crystal & symmetry & theory & remark & B/G ratio & compressional wave velocity [km/s] & speed of sound (transverse waves) [km/s] & mean sound velocity v_m [km/s] & Debye temperature [K] & minimum lattice thermal conductivity [W m⁻¹ K⁻¹] \\
\hline
Sr2Bi2O5 & P2_1/c, No. 14 & r2SCAN & - & 1.87 & 3.71 & 2.07 & 2.31 & 266 & 0.66 \\
HfNbC2 & P4/mmm, No. 123 & r2SCAN & metallic, and in good metals electrons carry most of the heat & 1.34 & 7.33 & 4.48 & 4.95 & 647 & 1.7 \\
ZrRuSi & P-62m, No. 189 & r2SCAN & metallic, and in good metals electrons carry most of the heat & 1.88 & 6.72 & 3.75 & 4.17 & 495 & 1.3 \\
BiMgSc2O6 & R3, No. 146 & r2SCAN & - & 2.14 & 6.57 & 3.53 & 3.94 & 508 & 1.4 \\
Ba2NiPdIn4 & Amm2, No. 38 & r2SCAN & metallic, and in good metals electrons carry most of the heat & 1.99 & 3.31 & 1.82 & 2.03 & 202 & 0.43 \\
C14H12N2O4Pb & P-1, No. 2 & r2SCAN+rVV10 & - & 2.24 & 3.29 & 1.74 & 1.94 & 271 & 0.82 \\
Ca2MnAlS5 & Cmc21 & r2SCAN & - & 1.95 & 5.50 & 3.04 & 3.38 & 366 & 0.85 \\
Y5Pt2Sb & I4/mcm, No. 140 & r2SCAN & metallic, and in good metals electrons carry most of the heat & 2.80 & 3.75 & 1.84 & 2.07 & 209 & 0.48 \\
Pd6Pt2Bi & C2/m & r2SCAN & metallic, and in good metals electrons carry most of the heat & 4.55 & 4.02 & 1.66 & 1.87 & 222 & 0.64 \\
Ti3CTe & Cmcm, No. 63 & r2SCAN & metallic, and in good metals electrons carry most of the heat & 1.89 & 6.13 & 3.41 & 3.80 & 456 & 1.2 \\
boron trichloride & P6_3/m, No. 176 & r2SCAN+rVV10 & - & 1.58 & 2.76 & 1.62 & 1.79 & 183 & 0.39 \\
Mn6Ga5Al & Cmmm, No. 65 & r2SCAN & metallic, and in good metals electrons carry most of the heat & 1.46 & 5.27 & 3.15 & 3.49 & 430 & 1.1 \\
ZrGeTeSe3 & Cmc2_1, No. 36 & r2SCAN+rVV10 & - & 1.42 & 3.17 & 1.91 & 2.11 & 213 & 0.45 \\
Ba2PdAuSb2 & P-6m2, No. 187 & r2SCAN+rVV10 & metallic, and in good metals electrons carry most of the heat & 2.06 & 3.51 & 1.91 & 2.13 & 203 & 0.42 \\
Zr3P2 & Pnma & r2SCAN & metallic, and in good metals electrons carry most of the heat & 1.87 & 6.50 & 3.63 & 4.04 & 452 & 1.1 \\
Ba5Si2Sb & I4/mcm & r2SCAN & - & 1.61 & 3.35 & 1.95 & 2.17 & 190 & 0.35 \\